Computed values

[r2SCAN with HSE06 band edges] Li2CN2 in #139, Cd_Li, optimal growth conditions for forming the defect: formation energy with Fermi level at valence band top (charge +1) = 0.24 eV, formation energy with Fermi level at valence band top (charge 0) = 3.54 eV, formation energy with Fermi level at valence band top (charge -1) = 6.39 eV
[r2SCAN with HSE06 band edges] Ti3Bi6TeO18 in #1, V_Bi, lattice site 1a (0.28 0.48 0.61), growth environment most favourable for its incorporation: formation energy with Fermi level at valence band top (charge +2) = 3.89 eV, formation energy with Fermi level at valence band top (charge +1) = 3.70 eV, formation energy with Fermi level at valence band top (charge 0) = 4.40 eV, formation energy with Fermi level at valence band top (charge -3) = 7.41 eV
[r2SCAN with HSE06 band edges] CuAu-ordered In0.5Ga0.5P in #115, V_In, optimal growth conditions for forming the defect: formation energy with Fermi level at valence band top (charge -3) = 5.98 eV
[r2SCAN with HSE06 band edges] petedunnite (CaZnSi2O6) in C2/c, Al on Zn's site, in the growth that favours it most: formation energy with Fermi level at valence band top (charge +1) = -3.42 eV, formation energy with Fermi level at valence band top (charge -1) = 7.71 eV
[r2SCAN+rVV10 with HSE06 band edges] ordered Mg0.5Zn0.5Se in #31, Zn_Se, lattice site 2a (0 0.38 0.26), growth environment most favourable for its incorporation: formation energy with Fermi level at valence band top (charge -2) = 8.70 eV
[r2SCAN with HSE06 band edges] wurtzite AlAs in #186, Se_As, optimal growth conditions for forming the defect (remark: further charges may be stable): formation energy with Fermi level at valence band top (charge +1) = -0.86 eV, formation energy with Fermi level at valence band top (charge -1) = 3.68 eV
[r2SCAN with HSE06 band edges] Mg2CaN2 in #164, Mg_Ca, optimal growth conditions for forming the defect: formation energy with Fermi level at valence band top (charge +1) = 0.94 eV, formation energy with Fermi level at valence band top (charge 0) = 0.95 eV
[r2SCAN+rVV10 with HSE06 band edges] PtOF2 in Pca21, O on F's site, site 4a at 0.16 0.73 0.17, in equilibrium with the phases into which the crystal would decompose (remark: further charges may be stable): formation energy with Fermi level at valence band top (charge 0) = 0.71 eV, formation energy with Fermi level at valence band top (charge -1) = 2.63 eV
[r2SCAN with HSE06 band edges] SiP2O7 in #176, V_Si, optimal growth conditions for forming the defect: formation energy with Fermi level at valence band top (charge +2) = 6.31 eV, formation energy with Fermi level at valence band top (charge +1) = 6.75 eV, formation energy with Fermi level at valence band top (charge 0) = 8.37 eV, formation energy with Fermi level at valence band top (charge -1) = 10.83 eV, formation energy with Fermi level at valence band top (charge -3) = 17.30 eV, formation energy with Fermi level at valence band top (charge -4) = 22.89 eV
[r2SCAN+rVV10 with HSE06 band edges] ordered ZnTe0.25Se0.75 in #160, Li_Zn, lattice site 3a (0 0 0.75), growth environment most favourable for its incorporation: formation energy with Fermi level at valence band top (charge 0) = 0.48 eV, formation energy with Fermi level at valence band top (charge -1) = 0.56 eV
[r2SCAN with HSE06 band edges] Al11O15N in #1, F_O, lattice site 1a (0.5 1.0 0.25), growth environment most favourable for its incorporation (remark: further charges may be stable): formation energy with Fermi level at valence band top (charge +1) = -3.25 eV, formation energy with Fermi level at valence band top (charge -1) = 8.24 eV
[r2SCAN+rVV10 with HSE06 band edges] MgCd7Te8 in F-43m, F on Te's site, site 16e at 0.12 0.12 0.12, in the growth that favours it most: formation energy with Fermi level at valence band top (charge +1) = 1.29 eV, formation energy with Fermi level at valence band top (charge 0) = 2.96 eV, formation energy with Fermi level at valence band top (charge -1) = 3.77 eV